Computed values

We ran r2SCAN meta-GGA on tetragonal Rb2GaF5 in P4/mmm and found that its density of states effective mass for electrons is 0.57 m_0, its effective DOS Nc (T = 300 K) is 1.1e+19 cm^-3, its energy offset of the second conduction band from the first is 2.45 eV, its effective hole mass is 18 m_0, its valence band DOS mass is 16 m_0 and its Nv at 300 K is 1.6e+21 cm^-3.
We ran r2SCAN meta-GGA on scheelite-type LiBiF4 and found that its density of states effective mass for electrons is 4.9 m_0, its effective DOS Nc (T = 300 K) is 2.7e+20 cm^-3, its energy offset of the second conduction band from the first is 0.39 eV, its effective hole mass is 3.9 m_0, its valence band DOS mass is 4.9 m_0 and its Nv at 300 K is 2.7e+20 cm^-3.
When MgMnInO4 in P4122 is calculated with r2SCAN+U, the density of states effective mass for electrons is 5.4 m_0, the effective DOS Nc (T = 300 K) is 3.1e+20 cm^-3, the energy separation to the next conduction band of the same spin is 0.00 eV, the effective hole mass is 12 m_0, the valence band DOS mass is 14 m_0 and the Nv at 300 K is 1.4e+21 cm^-3.
We ran r2SCAN meta-GGA on orthorhombic Ca3O2(SO4) in Cmc2_1 and found that its density of states effective mass for electrons is 0.54 m_0, its effective DOS Nc (T = 300 K) is 1e+19 cm^-3, its energy offset of the second conduction band from the first is 1.43 eV, its effective hole mass is 2.1 m_0, its valence band DOS mass is 9.4 m_0 and its Nv at 300 K is 7.3e+20 cm^-3.
When tetragonal GaAlSb2 in I-42d is calculated with r2SCAN+rVV10, the density of states effective mass for electrons is 0.67 m_0, the effective DOS Nc (T = 300 K) is 1.4e+19 cm^-3, the energy offset of the second conduction band from the first is 0.00 eV, the effective hole mass is 0.32 m_0, the valence band DOS mass is 0.74 m_0 and the Nv at 300 K is 1.6e+19 cm^-3.
When ZnPt(CN)4 in P42/mcm is calculated with r2SCAN meta-GGA, the density of states effective mass for electrons is 8.7 m_0, the effective DOS Nc (T = 300 K) is 6.5e+20 cm^-3, the energy offset of the second conduction band from the first is 0.00 eV, the effective hole mass is 24 m_0, the valence band DOS mass is 16 m_0 and the Nv at 300 K is 1.6e+21 cm^-3.
We ran r2SCAN+U on orthorhombic Ba2U2O7 in Imma and found that its density of states effective mass for electrons is 3.2 m_0, its effective DOS Nc (T = 300 K) is 1.4e+20 cm^-3, its energy separation to the next conduction band of the same spin is 0.13 eV, its energy of the opposite-spin conduction band minimum above the CBM is 0.16 eV, its valence band DOS mass is 19 m_0 and its Nv at 300 K is 2.1e+21 cm^-3.
We ran r2SCAN+rVV10 on tetragonal NpOCl3 in P4_2/mnm and found that its density of states effective mass for electrons is 15 m_0, its effective DOS Nc (T = 300 K) is 1.5e+21 cm^-3, its energy separation to the next conduction band of the same spin is 0.00 eV, its valence band DOS mass is 22 m_0, its Nv at 300 K is 2.5e+21 cm^-3 and its splitting between the top valence band and the next same-spin band is 0.00 eV.
When TaAsO4 in Pc is calculated with r2SCAN meta-GGA, the density of states effective mass for electrons is 2.7 m_0, the effective DOS Nc (T = 300 K) is 1.1e+20 cm^-3, the energy offset of the second conduction band from the first is 0.16 eV, the effective hole mass is 1.5 m_0, the valence band DOS mass is 2.3 m_0 and the Nv at 300 K is 8.7e+19 cm^-3.
We ran r2SCAN meta-GGA on cubic ZrAuIn in F-43m and found that its density of states effective mass for electrons is 1.1 m_0, its effective DOS Nc (T = 300 K) is 3e+19 cm^-3, its energy offset of the second conduction band from the first is 0.99 eV, its effective hole mass is 1.1 m_0, its valence band DOS mass is 4.7 m_0 and its Nv at 300 K is 2.6e+20 cm^-3.
We ran r2SCAN meta-GGA on SrAg2SiSe2S2 in C2 and found that its density of states effective mass for electrons is 0.27 m_0, its effective DOS Nc (T = 300 K) is 3.5e+18 cm^-3, its energy offset of the second conduction band from the first is 1.44 eV, its effective hole mass is 0.40 m_0, its valence band DOS mass is 0.42 m_0 and its Nv at 300 K is 6.9e+18 cm^-3.
When monoclinic PbAl2I2Br6 in C2/m is calculated with r2SCAN+rVV10, the density of states effective mass for electrons is 1.0 m_0, the effective DOS Nc (T = 300 K) is 2.5e+19 cm^-3, the energy offset of the second conduction band from the first is 0.45 eV, the effective hole mass is 4.4 m_0, the valence band DOS mass is 11 m_0 and the Nv at 300 K is 9.3e+20 cm^-3.
We ran r2SCAN meta-GGA on orthorhombic Li2SrAsH in Cmcm and found that its density of states effective mass for electrons is 1.4 m_0, its effective DOS Nc (T = 300 K) is 4.1e+19 cm^-3, its energy offset of the second conduction band from the first is 0.69 eV, its effective hole mass is 0.54 m_0, its valence band DOS mass is 1.1 m_0 and its Nv at 300 K is 3e+19 cm^-3.
We ran r2SCAN meta-GGA on monoclinic SrGaO2Cl in C2/m and found that its density of states effective mass for electrons is 0.42 m_0, its effective DOS Nc (T = 300 K) is 6.9e+18 cm^-3, its energy offset of the second conduction band from the first is 2.04 eV, its effective hole mass is 5.3 m_0, its valence band DOS mass is 13 m_0 and its Nv at 300 K is 1.2e+21 cm^-3.
When orthorhombic Lu2O2(CO3) (lutetium dioxycarbonate) in Fmm2 is calculated with r2SCAN meta-GGA, the density of states effective mass for electrons is 1.9 m_0, the effective DOS Nc (T = 300 K) is 6.3e+19 cm^-3, the energy offset of the second conduction band from the first is 0.79 eV, the effective hole mass is 1.7 m_0, the valence band DOS mass is 7.2 m_0 and the Nv at 300 K is 4.9e+20 cm^-3.
When Pr2ZnGeO6 in R-3 is calculated with r2SCAN meta-GGA, the density of states effective mass for electrons is 0.52 m_0, the effective DOS Nc (T = 300 K) is 9.5e+18 cm^-3, the energy offset of the second conduction band from the first is 0.65 eV, the effective hole mass is 1.5 m_0, the valence band DOS mass is 9.0 m_0 and the Nv at 300 K is 6.8e+20 cm^-3.